DFT results

- monoclinic Na2 S4 Sn1 Zr1 [P2/m]: r2SCAN0 theoretical bandgap energy 0.96 eV
- hexagonal Ba1 Ni3 Zn2 [P6/mmm]: DFT (r2SCAN) bulk resistivity at room temperature 15.4 micro-ohm cm
- majindeite (Mg2Mo3O8): HISS (remark: doubtful: the cells may differ in a second way, such as a distortion that only some of them made, so their differences needn't come from the stated change) theoretical smallest direct gap 2.510 eV
- monoclinic Mo1 Si2 V1 [P2/m]: DFT (r2SCAN) density 6.234 g/cm³, mean distance to the closest neighbouring atom 2.486 Å, a 2.746 Å, b-axis length 3.762 Å, cell length c 5.376 Å, angle β between the conventional lattice vectors a and c 103.1 °